DFT results

[r2SCAN+rVV10] NiCo₃P₄ in Pm, neutral point defect V_Ni, 32-atom cell, from the pure elements: defect formation energy = 1.2 eV
[r²SCAN] AlGa₂Pd₄Ca in R-3m, neutral point defect Al_Ga, 32-atom cell, from the pure elements (remark: doubtful: a reported test of magnetic order or of stability may not show what is said of it): defect formation energy = -0.4 eV
[r²SCAN] Y3Si in Pnma, neutral Si vacancy, 32-atom cell, Y-rich: defect formation energy = 0.8 eV
[rVV10] VMoTe₄ in P-3m1, neutral point defect Mo_Te (site 3 of 4), 36-atom cell, from the pure elements: defect formation energy = 2.9 eV
[GGA-PBEsol] ordered CdS₀.₅Se₀.₅ in Pmm2, neutral point defect V_S (site 2 of 2), 24-atom cell, from the pure elements: defect formation energy = 2.8 eV
[HSE] AlGa₂ZnBa in I-4m2, neutral point defect Al_Zn, 25-atom cell, from the pure elements (remark: doubtful: it includes the strain energy of another functional's geometry): defect formation energy = -0.2 eV
[r²SCAN] Y4BiTe3 in Cmmm, neutral Bi vacancy, 32-atom cell, from the pure elements: defect formation energy = 3.1 eV
[HSE] Nb2Cr in I4/mmm, neutral Nb vacancy, 27-atom cell, Nb-rich (remark: doubtful: it includes the strain energy of another functional's geometry): defect formation energy = 4.2 eV
[HSE] NiRu₂Mo in P4/mmm, neutral point defect Mo_Ni, 32-atom cell, from the pure elements (remark: doubtful: it includes the strain energy of another functional's geometry): defect formation energy = 0.7 eV
[r2SCAN+rVV10] ordered Cd₀.₂₅Hg₀.₂₅Zn₀.₅Te in Amm2, neutral point defect Teᵢ, 32-atom cell, from the pure elements: defect formation energy = 2.1 eV
[DFT-LDA] Pd9AgSn2 in P4/mmm, neutral Sn vacancy, 24-atom cell, from the pure elements (remark: doubtful: it includes the strain energy of another functional's geometry): defect formation energy = 4.3 eV
[vdW-DF3-opt2] Sr₅Si₂Bi in I4/mcm, neutral point defect V_Si, 32-atom cell, from the pure elements (remark: doubtful: it includes the strain energy of another functional's geometry): defect formation energy = 2.1 eV
[r²SCAN] Pt₂MnTa in P4/mmm, neutral point defect Pt_Ta, 32-atom cell, from the pure elements: defect formation energy = 0.1 eV
[r²SCAN] Al₅CoY in P4/mmm, neutral point defect V_Y, 28-atom cell, from the pure elements: defect formation energy = 3.0 eV
[MS1] La2SnI2 in P-3m1, neutral Sn vacancy, 35-atom cell, from the pure elements (remark: doubtful: it includes the strain energy of another functional's geometry): defect formation energy = 2.5 eV
[PET-OMat-S (machine-learned potential)] CuZr₂As₄ in P-4m2, neutral point defect V_As (site 2 of 3), 28-atom cell, from the pure elements: defect formation energy = 0.3 eV
[PET-OMat-S (machine-learned potential)] ordered Mg₀.₅Cd₀.₅Se₀.₅Te₀.₅ in Cc, neutral point defect V_Cd, 32-atom cell, from the pure elements: defect formation energy = 2.7 eV
[PET-OMat-S (machine-learned potential)] B₄P₂AsSb in P-4m2, neutral point defect V_P, 32-atom cell, from the pure elements (remark: doubtful: the cell, or its vacuum, may be too small for this result): defect formation energy = 4.4 eV
[PET-OMAD-S (machine-learned potential)] ZrTaIr6 in P4/mmm, neutral Zr-on-Ta antisite, 32-atom cell, from the pure elements: defect formation energy = -0.1 eV
[r2SCAN+rVV10] W₃NbS₆Se₂ in P-6m2, neutral point defect Wᵢ, 36-atom cell, from the pure elements: defect formation energy = 1.9 eV
[r²SCAN] Ge9Si5 in Cm, neutral Si vacancy (site 1 of 5), 42-atom cell, Si-rich: defect formation energy = 3.1 eV
[HSE] AlCuSeTe in I2₁2₁2₁, neutral point defect V_Se, 32-atom cell, from the pure elements (remark: doubtful: it includes the strain energy of another functional's geometry): defect formation energy = 3.2 eV
[optB88-vdW] ordered PbSe₀.₇₅Te₀.₂₅ in Cmmm, neutral point defect Se_Pb (next to 4 Se and 2 Te), 32-atom cell, from the pure elements: defect formation energy = 2.1 eV
[r2SCAN+SOC] Pd₆Y₂B in Fm-3m, neutral point defect V_Y, 36-atom cell, from the pure elements: defect formation energy = 2.8 eV
[GAM] Ni₃Ta₄ in Cmmm, neutral point defect Ni_Ta (14-fold site), 28-atom cell, Ni-rich (remark: doubtful: it includes the strain energy of another functional's geometry): defect formation energy = -0.3 eV
[mBEEF] Mg2YSnN in P4/mmm, neutral Mg interstitial, 30-atom cell, from the pure elements (remark: doubtful: it includes the strain energy of another functional's geometry): defect formation energy = 3.2 eV
[MACE-MPA-0+D3(BJ) (machine-learned potential)] VAg₃Se₄ in P-43m, neutral point defect Vac_Se, 32-atom cell, from the pure elements: defect formation energy = 1.3 eV
[optPBE-vdW] ordered YSc₂.₅In₀.₅N₄ in C2/m, neutral point defect V_Sc (site 3 of 3), 32-atom cell, from the pure elements (remark: doubtful: it includes the strain energy of another functional's geometry): defect formation energy = 8.9 eV
[GGA-PBEsol] Co₅Hf in F-43m, neutral point defect Co_Hf, 24-atom cell, Co-rich: defect formation energy = 1.6 eV
[r²SCAN] PdCsTe in C2/m, neutral point defect V_Cs, 36-atom cell, from the pure elements: defect formation energy = 2.4 eV
[GGA-PBEsol] Al₂In₄N₅As in Cm, neutral point defect V_N (next to 4 In), 36-atom cell, from the pure elements: defect formation energy = 1.4 eV
[HSE] C15 ZrMo2 in Fd-3m, neutral Zr-on-Mo antisite, 24-atom cell, Zr-rich (remark: doubtful: it includes the strain energy of another functional's geometry): defect formation energy = 0.6 eV